MgSnAs₂O₈ (C2/m), constrained to the MgSnP₂O₈ lattice by HSE06 → calculated lowest direct bandgap 3.923 eV
LiAuH2S2 (Pm) by HSE06@PBE → calculated lowest direct bandgap 1.665 eV
ferroelectric LiNbO3 (R3c), +6.75% shear strain between [0001] and [11-20] by HSE06 → calculated lowest direct bandgap 5.043 eV, elastic strain energy 9.386 meV atom⁻¹, shearing stress 4.426 GPa [expt.: unstrained LiNbO3 (R3c): smallest direct gap = 3.8 eV (single crystal, optical absorption)]
Ba₂SeH₂ (I4/mmm), +0.8% uniaxial strain parallel to [100] by HSE06 → calculated lowest direct bandgap 2.980 eV, elastic strain energy 0.305 meV atom⁻¹, uniaxial stress σ (positive in tension) 0.588 GPa
PbO2 (I4/m) by MVS → calculated lowest direct bandgap 1.338 eV
NaCuBrI (P3m1), constrained to the AgCuBrI lattice by HSE06 → calculated lowest direct bandgap 2.971 eV
C₈H₄Cl₂N₂ (C2/c), at a pressure of 8 GPa by HSE06+D3(BJ) → calculated lowest direct bandgap 3.071 eV
PtZr3S6Se2 (R-3m), +1.6% uniaxial strain along [0001], other dimensions held by r2SCAN50 → calculated lowest direct bandgap 3.550 eV
TaCl₃Br (C2/m) by HSE06+D3(BJ) → calculated lowest direct bandgap 2.127 eV, Hill shear modulus 10.64 GPa, Young's modulus (Voigt–Reuss–Hill average) 27.15 GPa, ν_VRH 0.277
AlSc4N5 (I4/m) by r²SCAN → calculated lowest direct bandgap 1.544 eV
MgZn₃STe₃ (Amm2), +2% axial strain along [100] at fixed cross-section by GW (G0W0 from PBE) → calculated lowest direct bandgap 1.331 eV
AsCl₅ (P2₁/c) by GW (G0W0 from PBE) → calculated lowest direct bandgap 3.393 eV
CaCdC₂O₆ (R-3), constrained to the CaMgC₂O₆ lattice by r²SCAN → calculated lowest direct bandgap 5.796 eV
B₄P₃As (P3m1) by GW (G0W0 from r2SCAN) → calculated lowest direct bandgap 3.482 eV
GaBN₂ (Aem2) by HSEsol → calculated lowest direct bandgap 4.540 eV
BaCa₂NP (P4/mmm), at a pressure of 6 GPa by HSE06 → calculated lowest direct bandgap 0.401 eV